Relaxed structures from a DFT study of Ga on Si's site near the interface of Si3N4 on the polar faces of GaN

They can include metastable forms and reference structures, such as a clean host or a free molecule. Learned potentials proposed many of the starting structures, and made any amorphous part.

A periodic cell (Ga76H21N146Si49, net moment 1 μB), relaxed in HSE06:
292
Lattice="11.4786 0 0 -0.4415 11.4701 0 -0.2932 -0.2245 23.9293" pbc="T T T"
H 7.252 10.297 0.023
N 10.161 1.237 0.454
N 0.031 6.636 0.541
N 9.184 4.412 0.687
N 6.996 1.968 0.813
N 3.843 2.719 0.844
N 0.764 3.573 0.84
N 6.14 4.986 0.774
N 2.168 8.859 0.836
N 10.539 9.64 0.79
N 4.306 11.088 0.779
N 1.687 0.436 0.855
N 3.059 5.779 0.882
N 8.308 7.361 0.932
N 5.267 8.079 0.9
N 7.42 10.404 1.01
Ga 8.737 2.506 1.264
Ga 9.232 10.973 1.326
Ga 0.408 1.685 1.366
Ga 5.695 3.175 1.415
Ga 10.951 4.879 1.42
Ga 4.755 6.263 1.423
Ga 1.783 7.031 1.369
Ga 10.136 7.845 1.356
Ga 0.842 10.186 1.394
Ga 6.534 0.273 1.452
Ga 3.377 0.904 1.455
Ga 2.586 4.087 1.472
Ga 7.851 5.567 1.469
Ga 3.919 9.337 1.496
Ga 7.001 8.617 1.565
N 0.355 1.741 3.339
N 8.798 2.505 3.274
N 10.966 4.831 3.339
N 10.106 7.845 3.314
N 9.22 10.937 3.3
N 6.536 0.194 3.401
N 3.477 0.945 3.403
N 5.657 3.259 3.373
N 2.571 3.998 3.41
N 7.878 5.548 3.386
N 4.818 6.313 3.389
N 1.691 7.086 3.352
N 3.912 9.361 3.412
N 0.815 10.121 3.364
N 7.005 8.611 3.466
Ga 1.683 0.45 3.986
Ga 10.091 1.235 3.996
Ga 7.014 1.993 3.964
Ga 3.903 2.731 4.03
Ga 0.803 3.508 4
Ga 9.212 4.266 3.99
Ga 6.105 5.026 4.027
Ga 3.026 5.802 3.982
Ga -0.053 6.599 4.018
Ga 8.353 7.333 4.024
Ga 2.123 8.858 4.021
Ga 10.53 9.645 3.979
Ga 7.456 10.425 4.012
Ga 5.232 8.079 4.06
Ga 4.347 11.155 4.055
N 7.009 1.979 5.934
N 9.214 4.266 5.939
N 3.025 5.794 5.943
N 10.524 9.64 5.934
N 1.687 0.451 5.956
N 10.09 1.217 5.955
N 3.904 2.736 5.977
N 0.808 3.505 5.953
N 6.117 5.024 5.966
N -0.07 6.574 5.96
N 8.343 7.337 5.962
N 5.231 8.085 5.99
N 2.131 8.865 5.966
N 7.454 10.407 5.96
N 4.347 11.152 5.993
Ga 6.562 0.201 6.605
Ga 3.449 0.957 6.614
Ga 0.376 1.725 6.62
Ga 8.763 2.483 6.596
Ga 5.675 3.234 6.597
Ga 2.577 4.013 6.599
Ga 10.979 4.781 6.595
Ga 7.885 5.546 6.571
Ga 4.785 6.29 6.6
Ga 1.712 7.07 6.583
Ga 10.103 7.871 6.604
Ga 7.006 8.619 6.583
Ga 3.9 9.363 6.603
Ga 0.805 10.141 6.611
Ga 9.213 10.906 6.615
N 8.758 2.483 8.548
N 5.668 3.223 8.548
N 10.99 4.778 8.546
N 7.88 5.554 8.507
N 4.788 6.274 8.546
N 1.715 7.059 8.518
N 7 8.62 8.525
N 3.902 9.344 8.535
N 6.55 0.183 8.564
N 3.451 0.953 8.563
N 0.381 1.718 8.588
N 2.577 4.002 8.557
N 10.108 7.894 8.55
N 0.811 10.129 8.574
N 9.209 10.902 8.57
Ga 9.204 4.287 9.134
Ga -0.056 6.59 9.136
Ga 8.336 7.345 9.124
Ga 5.238 8.069 9.137
Ga 1.706 0.429 9.245
Ga 10.085 1.211 9.214
Ga 6.993 1.964 9.2
Ga 3.897 2.733 9.215
Ga 0.831 3.499 9.239
Ga 6.128 5.003 9.16
Ga 3.014 5.782 9.197
Ga 2.14 8.833 9.176
Ga 7.445 10.39 9.21
Ga 4.32 11.127 9.174
Ga 10.534 9.674 9.288
N 8.346 7.366 11.04
N 9.197 4.327 11.058
N 6.143 4.965 11.112
N 3.008 5.775 11.146
N -0.064 6.618 11.058
N 5.252 8.024 11.072
N 2.162 8.781 11.109
N 4.274 11.073 11.107
N 1.712 0.405 11.203
N 10.067 1.228 11.155
N 6.992 1.945 11.169
N 3.894 2.732 11.17
N 0.826 3.508 11.243
N 7.424 10.386 11.173
N 10.535 9.736 11.305
Ga 10.959 4.852 11.65
Ga 6.467 0.141 11.741
Ga 8.776 2.548 11.713
Ga 7.872 5.613 11.713
Ga 4.8 6.232 11.704
Ga 10.094 7.895 11.727
Ga 6.999 8.578 11.702
Ga 3.923 9.259 11.725
Ga 0.363 1.675 11.823
Ga 5.662 3.196 11.773
Ga 1.675 7.031 11.799
Ga 3.468 0.928 11.852
Ga 2.605 4.026 11.919
Ga 0.935 10.064 11.894
Ga 9.102 11.01 11.982
H 3.597 1.086 13.437
H 0.331 1.445 13.395
N 6.028 -0.015 13.57
N 8.961 2.954 13.562
N 10.805 5.192 13.592
N 8.1 5.781 13.626
N 5.023 6.063 13.605
N 10.015 7.821 13.637
N 6.99 8.262 13.598
N 1.415 7.096 13.738
N 4.094 8.631 13.72
N 1.688 9.772 13.71
N 2.935 4.246 13.809
N 8.952 0.042 13.863
N 5.553 3.106 13.883
H -0.005 4.53 13.998
H 6.523 3.356 14.105
Si 9.154 4.572 14.079
Si 8.415 7.418 14.147
H 4.3 9.579 14.073
Si 5.51 7.574 14.19
Si -0.204 6.826 14.261
H 0.406 2.656 14.433
Si 4.541 4.619 14.355
Si 2.408 8.336 14.411
Si 5.616 1.319 14.606
Si 8.822 1.646 14.649
Si 6.966 11.174 14.569
Ga 0.875 10.602 15.023
N 0.54 3.345 15.175
N 7.24 1.365 15.292
Si 2.164 3.889 15.278
H 9.699 10.469 15.322
N 1.451 0.888 15.715
N 9.198 4.372 15.749
N 10.575 10.691 15.788
N 4.652 0.463 15.941
N 10.027 1.858 15.938
N 3.336 2.715 15.879
N 5.687 7.64 15.908
N 8.485 7.888 15.858
N 6.593 10.178 15.912
N -0.384 6.794 16.017
N 4.678 4.812 16.089
N 2.777 8.122 16.148
Si 10.572 3.474 16.174
H 9.074 5.179 16.341
Si -0.214 0.864 16.414
Si 3.063 1.161 16.39
N 1.934 5.241 16.401
Si 7.031 8.595 16.428
Si 9.82 7.598 16.902
Si 4.355 7.942 16.885
Si 5.299 10.865 16.914
Si 4.523 3.336 16.997
N 1.34 10.227 16.953
H 6.401 2.05 17.059
Si 3.429 5.389 17.203
Si 0.483 5.748 17.158
Si -0.29 10.236 17.387
N 4.266 9.584 17.534
N 11.053 4.209 17.617
Si 2.527 9.238 17.582
N 5.684 2.355 17.724
H 6.811 6.069 17.839
N 2.643 1.352 18.018
N 10.36 8.927 17.951
N -0.159 0.346 18.079
N 9.403 6.455 18.093
N 4.035 6.707 18.084
N 7.092 8.774 18.149
N 6.86 0.125 18.178
N 3.493 4.009 18.216
H 2.134 0.601 18.452
N 0.603 6.743 18.589
H 8.728 2.15 18.705
Si 7.93 6.008 18.793
Si 7.369 10.36 18.881
Si 2.677 2.755 18.986
Si 10.054 3.896 19.063
Si 5.919 1.281 19.153
N 9.631 2.216 19.162
N 8.352 4.442 19.333
N 2.103 8.865 19.316
Si 10.569 6.52 19.381
Si 10.338 0.696 19.49
N 8.974 10.668 19.519
Si 6.499 8.13 19.712
Si 10.111 9.301 19.654
Si 4.269 6.285 19.811
Si 1.606 7.276 19.925
N 4.981 -0.043 19.956
N 1.282 3.04 19.979
N 10.923 4.986 20.082
N 3.791 2.326 20.185
N 5.424 4.915 20.176
N 7.497 6.868 20.247
N 2.562 5.87 20.269
N 9.894 7.779 20.322
N 4.89 7.931 20.255
N 6.633 9.758 20.315
N 6.397 2.495 20.361
Si 7.11 4.064 20.436
N 2.142 0.326 20.528
Si 1.117 4.67 20.621
N -0.021 9.899 20.59
Si 1.726 10.07 20.578
Si 3.778 0.747 20.817
Si 4.903 3.38 20.778
Si 4.785 9.751 20.797
Si 1.133 1.609 21.072
H -0.377 10.703 21.121
N 10.992 0.936 21.172
N 0.696 7.368 21.542
Si 8.688 7.377 21.473
H 0.151 8.227 21.497
N 3.147 9.892 21.662
Si 7.262 10.099 21.915
N 8.37 0.287 22.156
N 7.369 4.311 22.174
N 0.77 4.839 22.327
N 8.2 8.75 22.319
N 4.535 3.641 22.435
N 9.544 6.035 22.364
N 5.533 10.152 22.397
H 7.565 0.827 22.49
N 4.081 0.94 22.49
Si 9.804 1.264 22.534
N 1.682 2.315 22.547
N 10.125 3.039 22.533
H 5.503 6.124 22.574
Si -0.169 6.244 22.648
Si 8.972 4.402 22.844
Si 5.799 4.728 22.956
Si 4.058 10.829 22.962
Si 3.437 2.413 23.053
Si 0.382 3.361 23.051
H 1.931 8.634 23.746
H 10.173 9.4 23.702
H 5.014 7.905 23.812
H 7.963 7.286 23.852

A periodic cell (Ga75H21N146Si50), relaxed in r2SCAN:
292
Lattice="11.4786 0 0 -0.4415 11.4701 0 -0.2932 -0.2245 23.9293" pbc="T T T"
H 7.243 10.301 0.024
N 10.158 1.233 0.445
N 0.03 6.632 0.547
N 9.181 4.407 0.69
N 1.683 0.434 0.838
N 6.99 1.967 0.795
N 3.836 2.715 0.843
N 0.76 3.569 0.84
N 6.13 4.982 0.77
N 2.165 8.858 0.834
N 10.536 9.637 0.786
N 4.3 11.092 0.784
N 3.055 5.778 0.864
N 8.302 7.357 0.93
N 5.262 8.08 0.897
N 7.415 10.405 1.013
Ga 8.733 2.501 1.258
Ga 9.23 10.973 1.322
Ga 0.402 1.68 1.364
Ga 5.69 3.172 1.415
Ga 10.948 4.876 1.426
Ga 4.749 6.263 1.421
Ga 1.783 7.031 1.371
Ga 10.132 7.843 1.354
Ga 0.839 10.185 1.39
Ga 6.527 0.276 1.452
Ga 3.368 0.902 1.46
Ga 2.582 4.089 1.47
Ga 7.844 5.563 1.467
Ga 3.914 9.339 1.497
Ga 6.996 8.616 1.564
N 0.353 1.743 3.338
N 8.793 2.506 3.272
N 10.964 4.834 3.343
N 10.103 7.849 3.314
N 9.217 10.94 3.299
N 6.53 0.199 3.402
N 3.47 0.949 3.408
N 5.652 3.261 3.372
N 2.567 4.004 3.41
N 7.872 5.551 3.385
N 4.812 6.318 3.388
N 1.69 7.091 3.354
N 3.907 9.365 3.414
N 0.812 10.125 3.362
N 6.999 8.614 3.466
Ga 1.678 0.452 3.994
Ga 10.088 1.239 3.996
Ga 7.009 1.997 3.967
Ga 3.898 2.736 4.033
Ga 0.8 3.511 4.003
Ga 9.207 4.269 3.989
Ga 6.099 5.031 4.027
Ga 3.021 5.808 3.99
Ga -0.055 6.604 4.022
Ga 8.348 7.337 4.024
Ga 2.118 8.864 4.026
Ga 10.527 9.649 3.98
Ga 7.453 10.429 4.012
Ga 5.226 8.085 4.064
Ga 4.341 11.159 4.06
N 7.004 1.988 5.935
N 9.211 4.275 5.938
N 10.523 9.649 5.937
N 1.683 0.458 5.964
N 10.088 1.225 5.957
N 3.899 2.745 5.98
N 0.805 3.512 5.956
N 6.111 5.033 5.966
N 3.018 5.806 5.952
N -0.071 6.585 5.967
N 8.34 7.346 5.963
N 5.224 8.097 5.995
N 2.126 8.877 5.973
N 7.45 10.416 5.961
N 4.34 11.161 6.001
Ga 6.557 0.209 6.608
Ga 3.443 0.967 6.625
Ga 0.373 1.733 6.628
Ga 8.76 2.492 6.596
Ga 5.67 3.244 6.599
Ga 2.573 4.024 6.605
Ga 10.976 4.79 6.597
Ga 7.881 5.554 6.571
Ga 4.781 6.301 6.606
Ga 1.708 7.087 6.598
Ga 10.099 7.881 6.61
Ga 7.001 8.628 6.586
Ga 3.891 9.373 6.616
Ga 0.802 10.151 6.625
Ga 9.211 10.913 6.618
N 8.756 2.496 8.546
N 5.664 3.237 8.549
N 10.988 4.793 8.547
N 7.876 5.567 8.507
N 1.713 7.088 8.539
N 6.995 8.631 8.528
N 6.545 0.195 8.566
N 3.443 0.968 8.576
N 0.381 1.731 8.597
N 2.574 4.019 8.562
N 4.785 6.289 8.551
N 10.105 7.909 8.558
N 3.889 9.358 8.554
N 0.808 10.147 8.594
N 9.208 10.911 8.572
Ga 9.201 4.3 9.135
Ga -0.06 6.604 9.144
Ga 8.331 7.357 9.129
Ga 5.232 8.084 9.145
Ga 10.081 1.223 9.215
Ga 6.99 1.978 9.2
Ga 3.894 2.75 9.222
Ga 0.828 3.514 9.245
Ga 6.125 5.017 9.164
Ga 3.01 5.8 9.203
Ga 2.13 8.86 9.22
Ga 7.443 10.403 9.211
Ga 4.316 11.144 9.183
Ga 1.7 0.445 9.274
Ga 10.533 9.689 9.302
N 8.343 7.377 11.044
N 10.062 1.238 11.147
N 9.194 4.341 11.057
N 6.138 4.983 11.115
N 3.003 5.801 11.149
N -0.064 6.637 11.065
N 5.243 8.046 11.081
N 4.272 11.098 11.115
N 1.706 0.428 11.244
N 6.991 1.961 11.167
N 3.892 2.755 11.176
N 0.825 3.529 11.243
N 2.143 8.831 11.178
N 7.426 10.399 11.17
N 10.538 9.752 11.33
Ga 6.472 0.157 11.739
Ga 8.776 2.559 11.708
Ga 10.956 4.867 11.655
Ga 7.869 5.622 11.719
Ga 4.795 6.251 11.707
Ga 10.089 7.908 11.735
Ga 6.998 8.595 11.703
Ga 3.931 9.287 11.744
Ga 0.345 1.708 11.848
Ga 5.664 3.212 11.78
Ga 1.673 7.05 11.814
Ga 3.471 0.959 11.87
Ga 2.602 4.049 11.925
Ga 0.914 10.108 11.971
Ga 9.104 11.021 11.986
H 3.624 1.091 13.44
H 0.244 1.52 13.392
N 6.059 -0.011 13.567
N 8.97 2.946 13.556
N 10.795 5.201 13.592
N 8.089 5.775 13.637
N 5.013 6.095 13.605
N 10.004 7.828 13.641
N 6.985 8.277 13.595
N 1.405 7.119 13.743
N 4.064 8.672 13.744
N 2.948 4.273 13.804
N 8.99 0.016 13.872
N 5.577 3.126 13.881
N 1.579 9.801 13.948
H -0.01 4.537 14.001
H 6.551 3.381 14.093
Si 9.149 4.562 14.087
Si 8.403 7.418 14.147
H 4.273 9.615 14.113
Si 5.5 7.603 14.194
Si -0.216 6.832 14.266
H 0.441 2.664 14.442
Si 4.556 4.642 14.359
Si 2.397 8.319 14.475
Si 5.655 1.326 14.608
Si 8.866 1.633 14.646
Si 6.993 11.163 14.572
H 9.867 10.473 15.109
N 0.551 3.382 15.165
Si 0.961 10.59 15.241
N 7.282 1.363 15.293
Si 2.172 3.904 15.269
N 1.532 0.783 15.538
N 10.701 10.64 15.682
N 9.197 4.33 15.756
N 4.667 0.467 15.921
N 10.103 1.818 15.904
N 3.359 2.742 15.862
N 5.699 7.64 15.908
N 8.477 7.873 15.856
N 6.595 10.174 15.913
N -0.387 6.786 16.02
N 4.706 4.833 16.092
Si 10.597 3.451 16.169
N 2.806 8.038 16.172
Si -0.069 0.858 16.309
Si 3.048 1.18 16.295
H 9.057 5.127 16.363
N 1.949 5.252 16.402
Si 7.037 8.595 16.435
Si 9.8 7.568 16.9
Si 4.383 7.923 16.901
N 1.281 10.013 16.885
Si 5.288 10.862 16.907
Si 4.541 3.345 16.987
H 6.431 2.069 17.067
Si 3.445 5.394 17.204
Si 0.496 5.743 17.157
Si -0.34 10.187 17.354
N 4.25 9.578 17.524
N 11.067 4.199 17.613
Si 2.519 9.158 17.599
N 5.702 2.367 17.725
H 6.806 6.038 17.84
N 2.597 1.353 17.937
N 10.289 8.915 17.941
N -0.137 0.309 18.002
N 9.392 6.429 18.095
N 4.061 6.698 18.105
N 6.858 0.118 18.174
N 3.497 4.005 18.206
N 7.086 8.766 18.152
H 2.114 0.592 18.387
H 8.769 2.121 18.591
N 0.598 6.745 18.592
Si 7.92 5.982 18.8
Si 2.673 2.736 18.944
Si 7.369 10.357 18.881
N 9.642 2.195 19.11
Si 10.058 3.88 19.052
Si 5.919 1.272 19.15
N 8.353 4.418 19.34
N 2.101 8.85 19.33
Si 10.358 0.682 19.432
Si 10.563 6.502 19.379
N 8.98 10.669 19.502
Si 6.501 8.123 19.72
Si 10.098 9.289 19.657
Si 4.277 6.273 19.828
Si 1.601 7.265 19.943
N 4.976 -0.066 19.952
N 1.294 3.025 19.966
N 3.806 2.301 20.133
N 10.925 4.968 20.079
N 5.427 4.898 20.172
N 2.562 5.859 20.274
N 7.496 6.857 20.25
N 9.896 7.763 20.323
N 4.893 7.922 20.274
N 6.641 9.752 20.32
N 6.397 2.467 20.375
Si 7.115 4.029 20.444
N 2.142 0.316 20.51
Si 1.121 4.65 20.618
N -0.03 9.889 20.589
Si 1.72 10.061 20.587
Si 3.777 0.739 20.801
Si 4.894 3.365 20.763
Si 4.781 9.735 20.805
N 10.988 0.936 21.135
Si 1.131 1.598 21.058
H -0.388 10.704 21.106
Si 8.69 7.366 21.477
H 0.158 8.228 21.526
N 0.701 7.367 21.564
N 3.136 9.873 21.677
Si 7.258 10.093 21.921
N 8.362 0.284 22.147
N 7.363 4.298 22.18
N 0.771 4.829 22.326
N 8.206 8.746 22.321
N 4.517 3.635 22.421
N 9.545 6.024 22.367
N 5.528 10.146 22.405
H 7.56 0.824 22.496
N 4.076 0.936 22.477
Si 9.799 1.258 22.51
N 1.674 2.3 22.541
N 10.119 3.032 22.522
H 5.496 6.119 22.569
Si -0.164 6.237 22.658
Si 8.967 4.394 22.845
Si 0.379 3.351 23.049
Si 5.786 4.721 22.952
Si 4.049 10.825 22.965
Si 3.428 2.404 23.053
H 1.929 8.631 23.742
H 10.171 9.397 23.694
H 7.954 7.283 23.849
H 5.007 7.908 23.806
